DFT results

ZnPb3O4 (space group No. 99), uniaxial strain ∥ [100]: +0.5% by PBE+D3(BJ) => effective mass of electrons 0.45 m_0
SiO2 (space group No. 181), ε_biax = -2.4% in the (0001) plane by GGA-PBEsol => effective mass of electrons 0.53 m_0 [expt.: SiO2 (amorphous): electron mass = 0.5 m_e (film, tunnelling effective mass, thermally grown thin oxide, Fowler-Nordheim tunnelling)]
SnGeSSe (space group No. 26) by DFT-LDA => effective mass of electrons 0.34 m_0
NaFeSn2O6 (space group No. 15), ε_biax = -1.6% in the (001) plane by GGA-PBEsol (remark: not the ground state) => effective mass of electrons 2.01 m_0